Calculated properties

InSe (No. 58) | r2SCAN+rVV10 | elastic shear modulus: 20.2 GPa | modulus of elasticity: 50.1 GPa | Poisson's ratio (μ): 0.24 | density: 6.12 g cm⁻³ | K: 24.0 GPa | elastic anisotropy (universal index): 3.2 [expt.: InSe (phase not stated): bulk modulus 24 GPa; InSe (rhombohedral, R3m): density 5.59 g/cm³]
W$_{3}$Mo (No. 123) | r2SCAN | elastic shear modulus: 150 GPa | modulus of elasticity: 388 GPa | Poisson's ratio (μ): 0.29 | density: 17 g cm⁻³ | K: 309 GPa | elastic anisotropy (universal index): 0.05